{"compound": "orthorhombic TiSi", "space_group": "Cmmm", "method": "DFT-PBEsol", "lattice parameter a [angstrom]": 3.625, "cell length b [angstrom]": 4.116, "unit-cell edge length c [angstrom]": 3.794, "ρ_calc [g cm⁻³]": 4.456, "mean nearest-neighbour (NN) spacing [angstrom]": 2.624, "minimum distance from Si to its nearest neighbors [angstrom]": 2.624, "measured": "TiSi (FeB type, Pnma): density = 4.34 g/cm³"}